Calculated properties

crystal	symmetry	functional	E above hull [meV atom⁻¹]	cohesive energy [eV/atom]	ρ [g/cm^3]	formation energy per atom including spin-orbit coupling [eV/atom]
SrHgRuO5	P63/m	r2SCAN meta-GGA	0.0	4.34	6.69	-1.493